Calculated properties

Compound	Case	Functional	Remark	Chemical shift ΔE<sub>b</sub> of the oxygen 1s binding energy relative to oxygen bonded to molybdenum in MoO<sub>2</sub>Cl<sub>2</sub> vapour [eV]
a-InGaZnO<sub>4</sub> with OH coverage of 6.9 nm⁻²	O atom (in ClMoO2; bonded to Mo; accepting an H bond from O; one of 2 alike) of reacted MoO2Cl2 (split into ClMoO2 (on O) and Cl (on Ga)), surface coverage 0.86 nm⁻²	HSE06 ΔSCF on r2SCAN+rVV10 geometries	not checked against measurements; one small patch, and a learned potential made the glass; the surface is metastable, as it has a lower form; other products may be lower	-2.32